Simulation summary

At the DD-PBE0 on HSE06 geometries level, the point defect Ni_Mg in magnesium oxide in Fm-3m (charge +1, spin 1/2, about D4h symmetry, nucleus: O with 1 Ni at 1.95 Å and 5 Mg at 2.11 to 2.31 Å, 1.95 Å from the atom with the most spin, mean of 4 alike) shows a ¹⁷O Fermi contact term of -7.10 MHz, an anisotropic ¹⁷O hyperfine coupling constant b (A∥ = a + 2b) of 4.83 MHz, a ¹⁷O quadrupole coupling constant of -5.64 MHz and a net spin within the atom's Voronoi cell of -0.040 electrons. At the PBEsol on HSE06 geometries level, the C_Al-Si_Al complex in alpha-alumina (charge -1, spin 1/2, about C1 symmetry, nucleus: O with 1 C at 1.41 Å and 2 Al at 1.83 to 2.10 Å, 1.41 Å from the atom with the most spin) shows a ¹⁷O Fermi contact term of -13.2 MHz, an anisotropic ¹⁷O hyperfine coupling constant b (A∥ = a + 2b) of -14.2 MHz, a ¹⁷O quadrupole coupling constant of -7.67 MHz and a net spin within the atom's Voronoi cell of 0.080 electrons. According to DD-PBE0 on HSE06 geometries, Zn on Y's site in cubic Y2O3 in Ia-3 (charge +2, spin 3/2, on the Y site with 6 O at a mean 2.28 Å, about C3 symmetry, nucleus: O with 3 Y at 2.30 to 2.39 Å, with the most spin, mean of 3 alike) (remark: a lower, rearranged state exists; the ground state is unsure) has a ¹⁷O Fermi contact term of -13.5 MHz, an anisotropic ¹⁷O hyperfine coupling constant b (A∥ = a + 2b) of -41.1 MHz, a ¹⁷O quadrupole coupling constant of -15.8 MHz and a net spin within the atom's Voronoi cell of 0.854 electrons. According to hybrid DFT (HSE06), the La_Hf-Cu_i complex in monoclinic hafnium oxide (charge -1, spin 1/2, about C1 symmetry, nucleus: O with 1 Cu at 1.94 Å, 2 Hf at 2.09 to 2.10 Å and 1 La at 2.42 Å, 1.94 Å from the atom with the most spin) (remark: this charge is never the stable one) has a ¹⁷O Fermi contact term of -27.8 MHz, an anisotropic ¹⁷O hyperfine coupling constant b (A∥ = a + 2b) of -13.2 MHz, a ¹⁷O quadrupole coupling constant of 3.09 MHz, a quadrupolar asymmetry parameter η_Q of 0.65, a net spin within the atom's Voronoi cell of 0.079 electrons and an integrated s spin density inside the atomic PAW sphere of 0.003 electrons. According to PBEsol on HSE06 geometries, the Al_Ge-Al_Ge complex in rutile germanium dioxide (charge 0, spin 1, about Cs symmetry, nucleus: O with 2 Ge at 1.85 to 1.89 Å and 1 Al at 1.89 Å, 2.67 Å from the atom with the most spin, mean of 2 alike) (remark: not a gapped ground state in this method) has a ¹⁷O Fermi contact term of -1.43 MHz, an anisotropic ¹⁷O hyperfine coupling constant b (A∥ = a + 2b) of -3.89 MHz, a ¹⁷O quadrupole coupling constant of 5.57 MHz and a net spin within the atom's Voronoi cell of 0.055 electrons. At the hybrid DFT (HSE06) level, C on O's site next to Ti on Zr's site in monoclinic ZrO2 in P21/c (charge +1, spin 1/2, on the O site with 3 Zr at a mean 2.09 Å, about C1 symmetry, nucleus: O with 1 C at 1.37 Å, 1 Ti at 2.06 Å and 2 Zr at 2.38 to 2.61 Å, 1.37 Å from the atom with the most spin) (remark: this charge is never the stable one) shows a ¹⁷O Fermi contact term of -15.4 MHz, an anisotropic ¹⁷O hyperfine coupling constant b (A∥ = a + 2b) of -19.4 MHz, a ¹⁷O quadrupole coupling constant of -6.64 MHz, a quadrupolar asymmetry parameter η_Q of 0.15, a net spin within the atom's Voronoi cell of 0.118 electrons and an integrated s spin density inside the atomic PAW sphere of 0.002 electrons. At the r2SCAN on HSE06 geometries level, Ge on Si's site next to interstitial Li in α-quartz SiO2 in P3221 (charge 0, spin 1/2, about C1 symmetry, nucleus: O with 1 Si at 1.60 Å and 1 Ge at 1.78 Å, 1.78 Å from the atom with the most spin) (remark: this charge is never the stable one; in a test radical the isotropic part was over 25% off the all-electron value) shows a ¹⁷O Fermi contact term of -72.4 MHz and an anisotropic ¹⁷O hyperfine coupling constant b (A∥ = a + 2b) of -11.6 MHz. At the r2SCAN on HSE06 geometries level, the Al_Hf-Ta_Hf complex in HZO in Pc (polar orthorhombic phase, Hf and Zr in alternate (001) planes, charge -1, spin 1/2, about C1 symmetry, nucleus: O with 1 Ta at 2.04 Å, 1 Zr at 2.12 Å and 1 Hf at 2.16 Å, 2.04 Å from the atom with the most spin) (remark: in a test radical the isotropic part was over 25% off the all-electron value) shows a ¹⁷O Fermi contact term of 0.02 MHz and an anisotropic ¹⁷O hyperfine coupling constant b (A∥ = a + 2b) of -3.03 MHz.